DFT results

| Crystal | Space group | Case | Functional | Longitudinal elastic constant normal to the plane [GPa] |
|---|---|---|---|---|
| Si | Fd-3m | cleavage on the (310) plane, a cut that shares one atomic plane's atoms between the two sides | r²SCAN | 179 |